Co2Fe8Ge (P-1, no. 2) by r²SCAN → modulus of elasticity in shear 90 GPa, Young modulus 231 GPa
AsMnNi6 (Fm-3m, no. 225) by r²SCAN → modulus of elasticity in shear 85 GPa, Young modulus 223 GPa
CsSCN (Pnma) by r²SCAN → modulus of elasticity in shear 5 GPa, Young modulus 13 GPa
Al8In3Sb12V (P1, no. 1) by r2SCAN+rVV10 → modulus of elasticity in shear 27 GPa, Young modulus 68 GPa
CoRe3 (P63/mmc, no. 194) by r²SCAN → modulus of elasticity in shear 178 GPa, Young modulus 457 GPa
TaMoB2 (Amm2) by r²SCAN → modulus of elasticity in shear 210 GPa, Young modulus 514 GPa
Ti3SnO8 (P2/m) by r²SCAN → modulus of elasticity in shear 109 GPa, Young modulus 280 GPa
AlSc5 (Cmcm, no. 63) by r²SCAN → modulus of elasticity in shear 35 GPa, Young modulus 89 GPa
LiCa4B3N6 (Im-3m) by r²SCAN → modulus of elasticity in shear 53 GPa, Young modulus 132 GPa
BNd (Cmcm, no. 63) by r2SCAN+D4 → modulus of elasticity in shear 29 GPa, Young modulus 75 GPa
Na2CdGe2Se6 (Cc) by r2SCAN+rVV10 → modulus of elasticity in shear 11 GPa, Young modulus 30 GPa
GeHfNi2 (Cmcm, no. 63) by r²SCAN → modulus of elasticity in shear 72 GPa, Young modulus 191 GPa
AuO24Sn11 (P2/m, no. 10) by r²SCAN → modulus of elasticity in shear 87 GPa, Young modulus 229 GPa
TmBiO3 (Ibca) by r²SCAN → modulus of elasticity in shear 38 GPa, Young modulus 104 GPa
Hf3InN (Cmcm, no. 63) by PBEsol → modulus of elasticity in shear 83 GPa, Young modulus 210 GPa
BaPdF4 (I4/mcm) by r²SCAN → modulus of elasticity in shear 14 GPa, Young modulus 39 GPa